Relaxed structures from a DFT study of Zr(MeCp)(CH3) adsorbed on Si-terminated ZrSi2(021) (axes c < a < b)

They can include metastable forms and reference structures, such as a clean host or a free molecule. Learned potentials proposed many of the starting structures, and made any amorphous part.

A slab (C7H10Si36Zr19), relaxed in rev-vdW-DF2 with the first 30 atoms held:
72
Lattice="9.9472 0 0 -3.7619 9.2084 0 0 0 27.5" pbc="T T F"
Si 2.498 0.55 6
Si 4.559 3.619 6
Si 6.621 6.689 6
Si 7.399 1.712 6.352
Si -0.487 4.781 6.352
Si 1.575 7.851 6.352
Zr 9.669 0.187 7.045
Zr 1.783 3.256 7.045
Zr 3.845 6.326 7.045
Zr 4.782 1.242 7.301
Zr 6.844 4.311 7.301
Zr -1.041 7.381 7.301
Si -0.833 2.787 7.993
Si 1.229 5.856 7.993
Si 3.291 8.926 7.993
Si 2.007 0.879 8.345
Si 4.068 3.949 8.345
Si 6.13 7.018 8.345
Si 5.917 2.707 9.291
Si -1.969 5.777 9.291
Si 0.093 8.846 9.291
Si 8.756 0.8 9.642
Si 0.871 3.869 9.642
Si 2.932 6.939 9.642
Zr 3.141 2.345 10.335
Zr 5.202 5.414 10.335
Zr -2.683 8.484 10.335
Zr 6.14 0.33 10.591
Zr 8.202 3.4 10.591
Zr 0.316 6.469 10.591
Si 0.511 1.889 11.278
Si 2.577 4.954 11.251
Si 4.642 8.023 11.266
Si -2.476 6.123 11.649
Si 5.394 3.051 11.656
Si -0.413 9.189 11.675
Si 7.22 1.867 12.583
Si -0.703 4.885 12.597
Si 1.427 7.944 12.583
Si 2.247 2.89 13.001
Si 4.238 6.001 12.965
Si -3.532 9.106 13.024
Zr 6.566 4.482 13.645
Zr -1.215 7.521 13.648
Zr 4.565 1.374 13.662
Zr 3.737 8.717 13.741
Zr -0.398 2.489 13.849
Zr 1.592 5.493 13.781
Si 3.929 4.012 14.489
Si 6.013 7.142 14.47
Si 1.856 1.019 14.564
Si 7.013 1.972 14.927
Si -0.912 5.025 14.939
Si 1.353 8.023 14.964
Zr 3.682 6.274 15.91
H -3.518 8.611 16.305
C 5.923 7.631 16.386
H 4.978 7.915 16.904
H 1.803 3.843 17.001
H 6.527 6.98 17.038
H 4.306 2.738 17.312
H 0.771 6.307 17.302
C 2.322 4.708 17.411
C 1.781 6.007 17.567
H 5.613 3.77 17.933
C 3.66 4.706 17.914
C 4.551 3.51 18.056
C 2.783 6.839 18.145
C 3.935 6.025 18.367
H 2.667 7.887 18.412
H 4.866 6.349 18.829
H 4.429 3.066 19.058

A slab (C7H10Si36Zr19), relaxed in rev-vdW-DF2 with the first 30 atoms held:
72
Lattice="9.9472 0 0 -3.7619 9.2084 0 0 0 27.5" pbc="T T F"
Si 2.498 0.55 6
Si 4.559 3.619 6
Si 6.621 6.689 6
Si 7.399 1.712 6.352
Si -0.487 4.781 6.352
Si 1.575 7.851 6.352
Zr 9.669 0.187 7.045
Zr 1.783 3.256 7.045
Zr 3.845 6.326 7.045
Zr 4.782 1.242 7.301
Zr 6.844 4.311 7.301
Zr -1.041 7.381 7.301
Si -0.833 2.787 7.993
Si 1.229 5.856 7.993
Si 3.291 8.926 7.993
Si 2.007 0.879 8.345
Si 4.068 3.949 8.345
Si 6.13 7.018 8.345
Si 5.917 2.707 9.291
Si -1.969 5.777 9.291
Si 0.093 8.846 9.291
Si 8.756 0.8 9.642
Si 0.871 3.869 9.642
Si 2.932 6.939 9.642
Zr 3.141 2.345 10.335
Zr 5.202 5.414 10.335
Zr -2.683 8.484 10.335
Zr 6.14 0.33 10.591
Zr 8.202 3.4 10.591
Zr 0.316 6.469 10.591
Si 0.511 1.889 11.278
Si 2.577 4.954 11.251
Si 4.642 8.023 11.267
Si -2.476 6.123 11.649
Si 5.394 3.051 11.656
Si -0.413 9.189 11.675
Si 7.22 1.867 12.583
Si -0.703 4.886 12.597
Si 1.428 7.944 12.582
Si 2.247 2.889 13
Si 4.238 6.001 12.964
Si -3.533 9.106 13.024
Zr 6.565 4.482 13.645
Zr -1.215 7.521 13.648
Zr 4.565 1.373 13.662
Zr 3.737 8.717 13.742
Zr -0.399 2.489 13.849
Zr 1.591 5.493 13.781
Si 3.928 4.011 14.487
Si 6.013 7.143 14.472
Si 1.855 1.019 14.565
Si 7.013 1.972 14.927
Si -0.912 5.026 14.94
Si 1.353 8.023 14.963
Zr 3.684 6.271 15.909
H 6.424 8.616 16.309
C 5.928 7.63 16.388
H 4.983 7.901 16.913
H 1.707 3.909 16.99
H 6.541 6.983 17.035
H 4.149 2.676 17.267
H 0.795 6.413 17.343
C 2.272 4.743 17.404
C 1.793 6.062 17.59
H 5.516 3.633 17.877
C 3.614 4.67 17.889
C 4.444 3.429 18.012
C 2.84 6.838 18.165
C 3.958 5.969 18.356
H 2.777 7.886 18.449
H 4.91 6.241 18.809
H 4.31 2.985 19.012

A slab (C7H10Si36Zr19), relaxed in rev-vdW-DF2 with the first 30 atoms held:
72
Lattice="9.9472 0 0 -3.7619 9.2084 0 0 0 27.5" pbc="T T F"
Si 2.498 0.55 6
Si 4.559 3.619 6
Si 6.621 6.689 6
Si 7.399 1.712 6.352
Si -0.487 4.781 6.352
Si 1.575 7.851 6.352
Zr 9.669 0.187 7.045
Zr 1.783 3.256 7.045
Zr 3.845 6.326 7.045
Zr 4.782 1.242 7.301
Zr 6.844 4.311 7.301
Zr -1.041 7.381 7.301
Si -0.833 2.787 7.993
Si 1.229 5.856 7.993
Si 3.291 8.926 7.993
Si 2.007 0.879 8.345
Si 4.068 3.949 8.345
Si 6.13 7.018 8.345
Si 5.917 2.707 9.291
Si -1.969 5.777 9.291
Si 0.093 8.846 9.291
Si 8.756 0.8 9.642
Si 0.871 3.869 9.642
Si 2.932 6.939 9.642
Zr 3.141 2.345 10.335
Zr 5.202 5.414 10.335
Zr -2.683 8.484 10.335
Zr 6.14 0.33 10.591
Zr 8.202 3.4 10.591
Zr 0.316 6.469 10.591
Si 0.506 1.881 11.278
Si 2.577 4.947 11.266
Si 4.636 8.02 11.252
Si 5.405 3.046 11.648
Si -2.485 6.131 11.656
Si -0.417 9.185 11.675
Si 7.22 1.873 12.597
Si -0.7 4.889 12.584
Si 1.434 7.952 12.58
Si 2.241 2.896 13.022
Si 4.297 6.086 12.967
Si -3.526 9.103 13.004
Zr 4.587 1.35 13.647
Zr 6.581 4.505 13.645
Zr 1.589 5.522 13.738
Zr -1.247 7.533 13.666
Zr -0.393 2.498 13.849
Zr 3.763 8.728 13.781
Si 3.907 4.011 14.466
Si 6.017 7.125 14.503
Si 1.819 0.968 14.565
Si 7.009 2.013 14.939
Si -0.873 5.039 14.928
Si 1.329 7.992 14.958
Zr 3.818 6.495 15.909
H 2.738 3.051 16.312
C 3.445 3.899 16.386
H 2.823 4.658 16.912
H 8.929 0.026 16.979
H 4.288 3.597 17.027
C 4.629 8.391 17.405
H 2.511 9.091 17.372
C 3.229 8.307 17.605
H 6.267 6.931 17.864
C 5.207 7.178 17.875
H 0.759 7.032 18.061
C 2.915 7.043 18.189
C 4.157 6.357 18.365
H 1.456 5.504 18.642
C 1.565 6.598 18.67
H 4.275 5.371 18.813
H 1.407 6.915 19.715

A slab (C7H10Si36Zr19), relaxed in rev-vdW-DF2 with the first 30 atoms held:
72
Lattice="9.9472 0 0 -3.7619 9.2084 0 0 0 27.5" pbc="T T F"
Si 2.498 0.55 6
Si 4.559 3.619 6
Si 6.621 6.689 6
Si 7.399 1.712 6.352
Si -0.487 4.781 6.352
Si 1.575 7.851 6.352
Zr 9.669 0.187 7.045
Zr 1.783 3.256 7.045
Zr 3.845 6.326 7.045
Zr 4.782 1.242 7.301
Zr 6.844 4.311 7.301
Zr -1.041 7.381 7.301
Si -0.833 2.787 7.993
Si 1.229 5.856 7.993
Si 3.291 8.926 7.993
Si 2.007 0.879 8.345
Si 4.068 3.949 8.345
Si 6.13 7.018 8.345
Si 5.917 2.707 9.291
Si -1.969 5.777 9.291
Si 0.093 8.846 9.291
Si 8.756 0.8 9.642
Si 0.871 3.869 9.642
Si 2.932 6.939 9.642
Zr 3.141 2.345 10.335
Zr 5.202 5.414 10.335
Zr -2.683 8.484 10.335
Zr 6.14 0.33 10.591
Zr 8.202 3.4 10.591
Zr 0.316 6.469 10.591
Si 0.506 1.881 11.278
Si 2.576 4.947 11.265
Si 4.637 8.02 11.252
Si 5.405 3.046 11.649
Si -2.485 6.131 11.656
Si -0.417 9.184 11.675
Si 7.22 1.873 12.597
Si -0.7 4.889 12.584
Si 1.434 7.951 12.58
Si 2.241 2.896 13.022
Si 4.297 6.086 12.966
Si -3.526 9.103 13.004
Zr 4.587 1.349 13.647
Zr 6.58 4.505 13.645
Zr 1.589 5.522 13.738
Zr -1.247 7.533 13.666
Zr -0.393 2.498 13.849
Zr 3.764 8.727 13.781
Si 3.907 4.01 14.465
Si 6.018 7.124 14.502
Si 1.819 0.968 14.565
Si 7.009 2.012 14.939
Si -0.873 5.039 14.929
Si 1.329 7.992 14.958
Zr 3.821 6.491 15.909
H 2.73 3.052 16.307
C 3.44 3.896 16.384
H 2.822 4.658 16.91
H 8.907 0.035 16.975
H 4.28 3.589 17.027
C 4.623 8.391 17.402
H 2.496 9.063 17.392
C 3.226 8.289 17.616
H 6.284 6.952 17.842
C 5.222 7.185 17.863
H 0.779 6.974 18.084
C 2.934 7.02 18.199
C 4.187 6.348 18.361
H 1.501 5.461 18.671
C 1.595 6.557 18.691
H 4.322 5.363 18.804
H 1.437 6.878 19.735

A slab (C7H10Si36Zr19), relaxed in rev-vdW-DF2 with the first 30 atoms held:
72
Lattice="9.9472 0 0 -3.7619 9.2084 0 0 0 27.5" pbc="T T F"
Si 2.498 0.55 6
Si 4.559 3.619 6
Si 6.621 6.689 6
Si 7.399 1.712 6.352
Si -0.487 4.781 6.352
Si 1.575 7.851 6.352
Zr 9.669 0.187 7.045
Zr 1.783 3.256 7.045
Zr 3.845 6.326 7.045
Zr 4.782 1.242 7.301
Zr 6.844 4.311 7.301
Zr -1.041 7.381 7.301
Si -0.833 2.787 7.993
Si 1.229 5.856 7.993
Si 3.291 8.926 7.993
Si 2.007 0.879 8.345
Si 4.068 3.949 8.345
Si 6.13 7.018 8.345
Si 5.917 2.707 9.291
Si -1.969 5.777 9.291
Si 0.093 8.846 9.291
Si 8.756 0.8 9.642
Si 0.871 3.869 9.642
Si 2.932 6.939 9.642
Zr 3.141 2.345 10.335
Zr 5.202 5.414 10.335
Zr -2.683 8.484 10.335
Zr 6.14 0.33 10.591
Zr 8.202 3.4 10.591
Zr 0.316 6.469 10.591
Si 0.511 1.888 11.313
Si 2.576 4.955 11.266
Si 4.633 8.03 11.279
Si -2.465 6.097 11.647
Si -0.417 9.185 11.647
Si 5.419 3.051 11.657
Si 7.253 1.825 12.596
Si -0.616 4.85 12.572
Si 1.408 7.969 12.582
Si 2.23 2.925 13.001
Si 4.345 6.037 12.98
Si -3.584 9.056 13.01
Zr 4.55 1.388 13.619
Zr 6.657 4.462 13.649
Zr -1.257 7.498 13.589
Zr 1.683 5.576 13.811
Zr 3.721 8.624 13.861
Zr -0.387 2.486 13.993
Si 1.94 0.825 14.471
Si 3.982 4.119 14.457
Si 5.952 7.135 14.555
Si 6.934 1.938 14.909
Si -0.827 5.091 14.905
Si 1.183 8.082 14.918
H 8.863 2.409 16.135
Zr 2.149 2.909 16.055
C -0.067 2.499 16.593
H 4.725 1.152 16.901
H 0.018 1.566 17.177
H 5.004 3.818 17.215
H -0.208 3.349 17.291
H -1.079 8.573 17.324
C 4.013 1.818 17.386
C 4.165 3.219 17.558
C 2.797 1.407 18.004
C -1.448 9.205 18.145
H -2.547 9.143 18.154
C 3.027 3.693 18.264
C 2.193 2.576 18.546
H 2.835 4.728 18.543
H 1.252 2.604 19.091
H -1.086 8.772 19.092
